First-principles data

Formula	Space group	Case	Method	Remark	Result
AlGa5PAs2Sb3	Pm, monoclinic	-	HSE06	doubtful: the step to a band edge, which was taken from another method's bands, may not hold here	calculated energy gap 0.61 eV
face-centered cubic Pd	-	substitutional Cu, 1 in every 27 substituted	PBEsol	-	ΔE_sub -0.25 eV